First-principles data

Formula  Symmetry  System  Method  Interstitial iron binding energy [eV]  Volume change on inserting one Fe atom [Å^3]  Change in total magnetic moment of the cell on adding one Fe atom [Bohr magnetons]
La3Ni4P4O2  I4/mmm  interstitial Fe  DFT-r2SCAN  -2.84  18.0  0.64